* additional N atom in a-TaC, averaged over structural models, half occupation of the deepest site at equilibrium with ideal-gas N2: PBEsol on rescaled r²SCAN geometries (remark: not checked against measurements; the glass itself settled at a site, which makes this unsure; a cell of the glass isn't fully settled; a most stable site has a host atom moved to another place, and a lower one may have been missed; a site's energy may be too low, if the glass itself settled; a learned potential made the glass) log10 of the gas pressure in bar (25 °C) -61.4, log10 of the gas pressure in bar (100 °C) -47.2, log10 of the gas pressure in bar (400 °C) -22.3
* an extra Ar atom in amorphous MoN, mean over cells, most stable site half filled in equilibrium with ideal Ar gas: RPBE on rescaled r²SCAN geometries (remark: not checked against measurements; the glass itself settled at a site, which makes this unsure; a most stable site has a host atom moved to another place, and a lower one may have been missed; a site's energy may be too low, if the glass itself settled; a learned potential made the glass) log10 of the gas pressure in bar (25 °C) 72.7, log10 of the gas pressure in bar (100 °C) 59.4, log10 of the gas pressure in bar (400 °C) 35.8